Computed values

reaction Al(hfac)(CH3)* → Al(CH3)* + hfac* on Al/Cu-terminated θ-CuAl2(101), hfac: hexafluoroacetylacetonate | harmonic transition-state theory on rev-vdW-DF2 (remark: this method missed its lab check on barriers; the surface itself rearranges; the saddle has no imaginary mode on a rigid slab) | common logarithm of the rate constant of the back reaction in s⁻¹ per site, at 300 °C and unit coverages: 9.3
the reaction HCl* → Cl* + H* on Si-terminated CoSi2(111) precovered with 5.4 N per nm², 1.12 nm² cell | harmonic transition-state theory on rev-vdW-DF2 (remark: this method missed its lab check on clean surfaces' barriers; the surface itself rearranges; the layer rearranges into a lower form than its reference; counts from the reactant's rearranged layer; may include a further rebuilding of the surface; the layer is metastable) | common logarithm of the rate constant of the back reaction in s⁻¹ per site, at 300 °C and unit coverages: 3.5
reaction Si2H6* + Cl* → SiH3SiH2* + HCl* on Si-terminated MnP-type RhSi(011) (axes b < a < c) precovered with 8.8 Cl per nm², supercell area of 1.58 nm² | harmonic transition-state theory on rev-vdW-DF2 (remark: this method missed its lab check on clean surfaces' barriers; an adsorbed state may be short-lived; DFT didn't follow the whole path) | common logarithm of the rate constant of the back reaction in s⁻¹ per site, at 300 °C and unit coverages: 4.5
dissociation of adsorbed O2 into 2 adsorbed O atoms on Ir(211) at an EtCp coverage of 1.6 nm⁻², supercell area of 1.82 nm² | harmonic transition-state theory on rev-vdW-DF2 (remark: this method missed its lab check on clean surfaces' barriers; no saddle was found on the path; may be too fast, as any rise to the separated fragments isn't counted) | common logarithm of the rate constant of the back reaction in s⁻¹ per site, at 300 °C and unit coverages: -10.3
H transfer from adsorbed CH3CH2OH to the surface, leaving adsorbed CH3CH2O, on Ru(0001) already bearing 1.9 MeCp ligands per square nanometer, supercell area of 1.59 nm² | harmonic transition-state theory on RPBE//rev-vdW-DF2 | common logarithm of the rate constant of the back reaction in s⁻¹ per site, at 300 °C and unit coverages: 3.7
fragmentation of surface-bound Al(CH3)3 into Al(CH3)2 and CH3 adsorbates on Al-terminated Al3Ti(110) after preadsorption of 15.0 × 10¹⁴ F atoms/cm², supercell area of 1.4 nm² | harmonic transition-state theory on optB88-vdW//rev-vdW-DF2 (remark: the same calculation in rev-vdW-DF2 missed its lab check on clean surfaces' barriers; the surface itself rearranges; the layer rearranges into a lower form than its reference; the layer has a lower arrangement that the search missed; the saddle has no imaginary mode on a rigid slab; may include a further rebuilding of the surface; the saddle is mainly another motion than the bond's breaking) | common logarithm of the rate constant of the back reaction in s⁻¹ per site, at 300 °C and unit coverages: -6.9
decomposition of SiH3Cl* to SiH2Cl* + H* on Ru/Si-terminated RuSi(110) in the CsCl structure type, preloaded with 14.4 Si/nm², supercell area of 0.97 nm² | harmonic transition-state theory on r2SCAN+rVV10//rev-vdW-DF2 (remark: the same calculation in rev-vdW-DF2 missed its lab check on clean surfaces' barriers; the surface itself rearranges) | common logarithm of the rate constant of the back reaction in s⁻¹ per site, at 300 °C and unit coverages: 3.5
SiH2Cl2* → SiH2Cl* + Cl* over Si-terminated NbSi2(10-12) in the presence of 7.8 CH3 per nm², supercell area of 1.53 nm² | harmonic transition-state theory on rev-vdW-DF2 (remark: this method missed its lab check on clean surfaces' barriers; the surface itself rearranges; the layer rearranges into a higher form than its reference, and a lower one may exist; may include a further rebuilding of the surface) | common logarithm of the rate constant of the back reaction in s⁻¹ per site, at 300 °C and unit coverages: 1.0
decomposition of CH4* to CH3* + H* over Al/Co-terminated CoAl(110) in the presence of coadsorbed Al(CH3) (6.6 nm⁻²), supercell area of 0.91 nm² | harmonic transition-state theory on rev-vdW-DF2 (remark: this method missed its lab check on clean surfaces' barriers; the layer rearranges into a higher form than its reference, and a lower one may exist; the barrier may be too high, as the path starts above the reactants' lowest state) | common logarithm of the rate constant of the back reaction in s⁻¹ per site, at 300 °C and unit coverages: 7.8
the reaction CH2CO* → CHCO* + H* on Cu(111) | harmonic transition-state theory on RPBE//rev-vdW-DF2 | common logarithm of the rate constant of the back reaction in s⁻¹ per site, at 300 °C and unit coverages: 4.8 | log10 of the reactive sticking coefficient at 300 °C: -12.9
HCOOH* → HCO* + OH* on CH2CHCH2-precovered Rh(211) (2.8 CH2CHCH2/nm²), supercell area of 1.07 nm² | harmonic transition-state theory on RPBE//rev-vdW-DF2 (remark: an adsorbed state may be short-lived; the layer rearranges into a higher form than its reference, and a lower one may exist) | common logarithm of the rate constant of the back reaction in s⁻¹ per site, at 300 °C and unit coverages: 5.4
reaction AlH(CH3)2* → Al(CH3)2* + H* on Al-terminated γ-TiAl(110) precovered with 4.4 N(CH3)2 per nm², supercell area of 1.37 nm² | harmonic transition-state theory on rev-vdW-DF2 (remark: this method missed its lab check on clean surfaces' barriers; the layer rearranges into a higher form than its reference, and a lower one may exist) | common logarithm of the rate constant of the back reaction in s⁻¹ per site, at 300 °C and unit coverages: 5.8 | common logarithm of the reaction probability per surface collision from the gas phase at 300 °C, layer blocking not included: 0.0
transfer of a N(CH3)2 ligand from adsorbed Al(N(CH3)2)2(EtCp) to the Al-terminated Ni2Al3(10-11) surface, leaving Al(N(CH3)2)(EtCp)* | harmonic transition-state theory on optB88-vdW//rev-vdW-DF2 (remark: the same calculation in rev-vdW-DF2 missed its lab check on barriers; the barrier may be far too high, as the path may not begin at the reactant's lowest pose) | common logarithm of the rate constant of the back reaction in s⁻¹ per site, at 300 °C and unit coverages: 3.2 | log10 of the reactive sticking coefficient at 300 °C: 0.0
reaction Cu(P(CH3)3)(acac)* → Cu(CH3C(O)CHC(CH2)O)(P(CH3)3)* + H* on Al/Cu-terminated η2-CuAl(001) (axes b < c < a), acac: acetylacetonate | harmonic transition-state theory on r2SCAN+rVV10//rev-vdW-DF2 (remark: the same calculation in rev-vdW-DF2 missed its lab check on barriers; a bond is so stretched that an adsorbate may be little more than its pieces) | common logarithm of the rate constant of the back reaction in s⁻¹ per site, at 300 °C and unit coverages: 1.2
reaction Ti(cyclo[CCHCHCHCH])Cl3* → TiCl3* + cyclo[CCHCHCHCH]* on Si-terminated C49-TiSi2(021) (axes a < c < b) | harmonic transition-state theory on r2SCAN+rVV10//rev-vdW-DF2 (remark: the same calculation in rev-vdW-DF2 missed its lab check on barriers; the surface itself rearranges; the saddle has no imaginary mode on a rigid slab; a much lower path may exist; DFT didn't follow the whole path) | common logarithm of the rate constant of the back reaction in s⁻¹ per site, at 300 °C and unit coverages: 2.7
CH3CH2I* dissociation to CH2CH2I* + H* on F/Mo(110) with 10.7 F atoms/nm², supercell area of 1.12 nm² | harmonic transition-state theory on r2SCAN+rVV10//rev-vdW-DF2 (remark: the same calculation in rev-vdW-DF2 missed its lab check on clean surfaces' barriers; the layer rearranges into a higher form than its reference, and a lower one may exist; an adsorbed state may be short-lived; the layer has a lower arrangement that the search missed; the barrier may be too high, as the path starts above the reactants' lowest state) | common logarithm of the rate constant of the back reaction in s⁻¹ per site, at 300 °C and unit coverages: 4.3
*Ni(CO)4 + *O → *Ni(CO)3 + *CO2 on Ni(111) | harmonic transition-state theory on RPBE//rev-vdW-DF2 (remark: the barrier may be far too high, as the path may not begin at the reactant's lowest pose; the path's real top is probably higher; only an estimate, as no saddle converged) | common logarithm of the rate constant of the back reaction in s⁻¹ per site, at 300 °C and unit coverages: 0.2
the reaction SiH3SiH2SiH2* → SiH2SiH2* + SiH3* on Sc/Si-terminated ScSi(010) (axes c < a < b) | harmonic transition-state theory on r2SCAN+rVV10//rev-vdW-DF2 (remark: the same calculation in rev-vdW-DF2 missed its lab check on barriers) | common logarithm of the rate constant of the back reaction in s⁻¹ per site, at 300 °C and unit coverages: 3.4
reaction Zr(C2H5)CpCl2* → ZrCpCl2* + C2H5* on Al-terminated D023-ZrAl3(110) | harmonic transition-state theory on RPBE//rev-vdW-DF2 | common logarithm of the rate constant of the back reaction in s⁻¹ per site, at 300 °C and unit coverages: 4.5
H-transfer step from adsorbed AlHCl2 to the Co(0001) surface, AlHCl2* → AlCl2* + H* | harmonic transition-state theory on optB88-vdW//rev-vdW-DF2 (remark: the same calculation in rev-vdW-DF2 missed its lab check on barriers; no saddle, as the path falls straight to the products) | common logarithm of the rate constant of the back reaction in s⁻¹ per site, at 300 °C and unit coverages: 7.4 | log10 of the reactive sticking coefficient at 300 °C: 0.0
SiCl4* ⟶ SiCl3* + Cl* on a 10.2 nm⁻² P-precovered, Si-terminated IrSi(011) surface (b < a < c), supercell area of 1.57 nm² | harmonic transition-state theory on rev-vdW-DF2 (remark: this method missed its lab check on clean surfaces' barriers; the surface itself rearranges; the layer rearranges into a higher form than its reference, and a lower one may exist; an adsorbed state may be short-lived; DFT didn't follow the whole path) | common logarithm of the rate constant of the back reaction in s⁻¹ per site, at 300 °C and unit coverages: 8.0
reaction TaCp(CO)4* → Ta(cyclo[CCHCHCHCH])(CO)4* + H* on N-terminated ε-TaN(10-11) | harmonic transition-state theory on optB88-vdW//rev-vdW-DF2 (remark: the same calculation in rev-vdW-DF2 missed its lab check on barriers; an adsorbate's ring lies on the surface, and has nearly left its metal; a lower path, on which other bonds change too, may exist) | common logarithm of the rate constant of the back reaction in s⁻¹ per site, at 300 °C and unit coverages: -4.2
the reaction H2* → 2 H* on Al-terminated Al3Ta(110) precovered with 15.8 Ta per nm², 1.4 nm² cell | harmonic transition-state theory on r2SCAN+rVV10//rev-vdW-DF2 (remark: the same calculation in rev-vdW-DF2 missed its lab check on clean surfaces' barriers) | common logarithm of the rate constant of the back reaction in s⁻¹ per site, at 300 °C and unit coverages: -4.6 | log10 of the reactive sticking coefficient at 300 °C: 0.0
SiH3Cl* → SiH3* + Cl* step on Co/Si-terminated CoSi(100) carrying 3.2 preadsorbed N,N'-dimethylacetamidinate (Me-amd) ligands per nm², 1.56 nm² cell, Me-amd: N,N'-dimethylacetamidinate | harmonic transition-state theory on r2SCAN+rVV10//rev-vdW-DF2 (remark: the same calculation in rev-vdW-DF2 missed its lab check on clean surfaces' barriers; the layer rearranges into a lower form than its reference; the layer has a lower arrangement that the search missed; the slab's lower magnetic state isn't used) | common logarithm of the rate constant of the back reaction in s⁻¹ per site, at 300 °C and unit coverages: -0.1
MoP(PF3)4* dissociation to Mo(PF3)4* and P* on the Mo/N termination of β-Mo2N(001) | harmonic transition-state theory on rev-vdW-DF2 (remark: this method missed its lab check on barriers; only an estimate, as no saddle converged) | common logarithm of the rate constant of the back reaction in s⁻¹ per site, at 300 °C and unit coverages: 3.3
dissociation of adsorbed TiCl into adsorbed Ti and adsorbed Cl on Si/Ti-terminated Ti5Si3(0001) | harmonic transition-state theory on rev-vdW-DF2 (remark: this method missed its lab check on barriers; the program warned about an electronic state) | common logarithm of the rate constant of the back reaction in s⁻¹ per site, at 300 °C and unit coverages: 5.6
the reaction SiH3Cl* → SiH3* + Cl* on Si-terminated tetragonal MoSi2(112) precovered with 1.8 C6H6 per nm², 1.65 nm² cell | harmonic transition-state theory on rev-vdW-DF2 (remark: this method missed its lab check on clean surfaces' barriers; an adsorbed state may be short-lived) | common logarithm of the rate constant of the back reaction in s⁻¹ per site, at 300 °C and unit coverages: -0.3
SiI2-elimination step cyclo[CH(SiI2)CHCHCHCH]* → (Cp)* + SiI2* on a Ni/Si-terminated NiSi(010) slab (cell axes ordered b < a < c) | harmonic transition-state theory on RPBE//rev-vdW-DF2 (remark: the barrier may be far too high, as the path may not begin at the reactant's lowest pose) | common logarithm of the rate constant of the back reaction in s⁻¹ per site, at 300 °C and unit coverages: 1.6
reaction RuF5* + AlH3* → AlH3F* + RuF4* on the Al/Ru-terminated RuAl(110) surface | harmonic transition-state theory on RPBE//rev-vdW-DF2 | common logarithm of the rate constant of the back reaction in s⁻¹ per site, at 300 °C and unit coverages: 1.2
Cl loss from SiHCl3* to give SiHCl2* and Cl* on the Si-terminated (112) facet of tetragonal-phase WSi2 already carrying 6.4 Br adatoms per nm², supercell area of 1.24 nm² | harmonic transition-state theory on r2SCAN+rVV10//rev-vdW-DF2 (remark: the same calculation in rev-vdW-DF2 missed its lab check on clean surfaces' barriers; the surface itself rearranges; the layer rearranges into a higher form than its reference, and a lower one may exist; the layer has a lower arrangement that the search missed; the barrier may be too high, as the path starts above the reactants' lowest state) | common logarithm of the rate constant of the back reaction in s⁻¹ per site, at 300 °C and unit coverages: -4.2
the reaction SiH3CH3* → CH3* + SiH3* on Si-terminated TaSi2(10-12) precovered with 3.9 N(CH3)2 per nm², 1.53 nm² cell | harmonic transition-state theory on optB88-vdW//rev-vdW-DF2 (remark: the same calculation in rev-vdW-DF2 missed its lab check on clean surfaces' barriers; the surface itself rearranges; the layer rearranges into a higher form than its reference, and a lower one may exist; only an estimate, as no saddle converged) | common logarithm of the rate constant of the back reaction in s⁻¹ per site, at 300 °C and unit coverages: -7.2
Al(iPr-amd)(C2H5)2* → Al(C2H5)2* + iPr-amd* over Al-terminated NiAl(100), iPr-amd: N,N'-diisopropylacetamidinate | harmonic transition-state theory on rev-vdW-DF2 (remark: this method missed its lab check on barriers) | common logarithm of the rate constant of the back reaction in s⁻¹ per site, at 300 °C and unit coverages: 1.1 | log10 of the reactive sticking coefficient at 300 °C: 0.0